Simulation summary

| Crystal | System | Theory | Remark | Result |
|---|---|---|---|---|
| methylated amorphous SiO2 (a model of SiOCH), with 2.8 Si-CH3 and 1.4 OH per nm² | full inhibitor layer of ethanol (bound by EtOH → C2H5O* + H*, opening a bond of the surface), 1.45 nm² cell, 3.4 molecules per nm² | r2SCAN+rVV10 | one patch of a glass that a learned potential made; sensitive to the site; the slab may have a lower form; this layer may not form | energy of the highest occupied electronic state of the slab with respect to the vacuum level -6.73 eV; energy of the slab's lowest empty electronic level with the vacuum level at zero -1.01 eV |
| Si0.5Ge0.5(100)-(2×1), with one Cl on each dimer atom | etch step (*Ge)2SiCl2 + HCl(g) → (*Ge)SiCl3 + *GeH (HCl breaking the Si-Ge back bond; once the site has reacted with 1 Cl2), at the Si that starts bonded to Cl at 2.03, Cl at 2.09, Ge at 2.37 and Ge at 2.43 Å, whose 2.37 Å bond breaks, 1.22 nm² cell | r2SCAN+rVV10 | includes the strain of a crowded layer; its k-points omit Γ, so the gap may be too wide; one random arrangement of the alloy | vacuum-referenced highest occupied eigenvalue of the slab prior to the step -6.29 eV; vacuum-aligned LUMO level of the starting slab -4.82 eV |
| H-covered Si(110) with one adatom bound to each topmost Si | etch step (*Si)(*SiH)2SiH + H2O(g) + H2O(g) → (*Si)(*SiH)SiH(OH) + *SiH2 + H2O(g) (H2O breaking the Si-Si chain bond, with a second H2O as the proton's relay), simulation cell of 1.25 nm² | r2SCAN+rVV10 | its k-points omit Γ, so the gap may be too wide | vacuum-referenced highest occupied eigenvalue of the slab prior to the step -5.31 eV; vacuum-aligned LUMO level of the starting slab -3.23 eV; position of the slab's highest occupied electronic level after the step and loss of any gaseous product (vacuum level set to zero) -5.42 eV |
| H-covered Ge(110) with one adatom bound to each topmost Ge | etch step (*Ge)(*GeH)2GeH + HF(g) + H2O(g) → (*Ge)(*GeH)GeHF + *GeH2 + H2O(g) (HF breaking the Ge-Ge chain bond, with H2O as the proton's relay), simulation cell of 1.36 nm² | r2SCAN+rVV10 | its k-points omit Γ, so the gap may be too wide | vacuum-referenced highest occupied eigenvalue of the slab prior to the step -4.97 eV; vacuum-aligned LUMO level of the starting slab -2.84 eV; position of the slab's highest occupied electronic level after the step and loss of any gaseous product (vacuum level set to zero) -5.13 eV |
| a-Si3N4 surface model with 4.3 NH2 sites and 4.3 NH sites per nm² | etch step (*N)3Si(NH2) + H2O(g) → (*N)2Si(NH2)(OH) + *NH (H2O breaking the Si-N back bond), four-coordinate Si site, Si-N = 1.73/1.73/1.79/1.79 Å in the initial state, 1.79 Å bond dissociates, 1.16 nm² periodic cell | r2SCAN+rVV10 | one patch of a glass that a learned potential made; one site of one small amorphous model; the surface is metastable, as it has a lower form | vacuum-referenced highest occupied eigenvalue of the slab prior to the step -4.52 eV; vacuum-aligned LUMO level of the starting slab -0.78 eV; out-of-plane dipole change per cell at the transition state (relative to the surface before reaction, positive outwards) -0.07 e Å; Hirshfeld charge on the reacting N atom at the transition state -0.33 e |
| amorphous Al2O3 with 7.2 OH/nm² | inhibitor layer of benzoic acid (bound by PhCOOH + OH* → C7H5O2* + H2O), supercell area 1.11 nm², surface density 0.9 molecules per nm² | r2SCAN+rVV10 | one patch of a glass that a learned potential made; the slab has a lower form | energy of the highest occupied electronic state of the slab with respect to the vacuum level -6.02 eV; energy of the slab's lowest empty electronic level with the vacuum level at zero -1.95 eV |
| bare anatase TiO2(101) | surface area of 1.55 nm² per cell | r2SCAN+rVV10 | - | valence band edge of the slab, referenced to the vacuum level -7.83 eV; lowest empty electronic level of the slab, measured from vacuum -4.99 eV |
| clean GaP(110) surface | reaction InCl(g) → InCl* (adsorption of a growth species), in-plane supercell area of 1.25 nm² | r2SCAN+rVV10 | its k-points omit Γ, so the gap may be too wide | highest occupied level of the slab (before adsorption, relative to vacuum) -5.79 eV; lowest unoccupied level of the slab (before adsorption, relative to vacuum) -3.92 eV; highest occupied level of the slab (with the molecule adsorbed, relative to vacuum) -6.23 eV; lowest unoccupied level of the slab (with the molecule adsorbed, relative to vacuum) -4.36 eV |
| 4H-SiC(0001) slab whose top-layer Si atoms are each capped with a single H | etch step (*C)3SiH + H2O(g) → (*C)3Si(OH) + H2(g) (H2O replacing H), simulation cell of 0.98 nm² | r2SCAN+rVV10 | on the hexagonally stacked one of this polytype's two terraces | position of the slab's highest occupied electronic level after the step and loss of any gaseous product (vacuum level set to zero) -6.02 eV; E_LUMO − E_vac of the slab (after the step, any gaseous product desorbed) -3.20 eV; outward surface dipole change per cell from before to after the step, with any gas-phase product removed 0.06 e Å |
| HCl-dosed hydroxylated m-HfO2(001), 7.6 bridging OH/nm² before dosing and 0.9 HCl/nm² adsorbed | surface area of 1.05 nm² per cell | HSE06//r2SCAN+rVV10 | - | valence band edge of the slab, referenced to the vacuum level -7.78 eV; lowest empty electronic level of the slab, measured from vacuum -1.95 eV |
| ZnF2(110) with a single ZnF2 unit added | surface area of 1.65 nm² per cell | r2SCAN+rVV10 | - | valence band edge of the slab, referenced to the vacuum level -8.20 eV; lowest empty electronic level of the slab, measured from vacuum -4.39 eV |
| clean GaN(10-10) surface | etch step Br2(g) → Br (on 1 Ga) + Br (on 1 N) (Br2 breaking its Br-Br bond), simulation cell of 0.99 nm² | r2SCAN+rVV10 | - | vacuum-referenced highest occupied eigenvalue of the slab prior to the step -5.88 eV; vacuum-aligned LUMO level of the starting slab -3.96 eV; out-of-plane dipole change per cell at the transition state (relative to the surface before reaction, positive outwards) -0.30 e Å |